DFT results

Formula; System; Functional; Remark; Mixing energy relative to isostructural CoBr2 and ZnBr2 sheets [meV atom⁻¹]
ZnCoBr4; sheet; DFT (PBEsol); doubtful: the cell and its end members may not have kept one structure; 9.823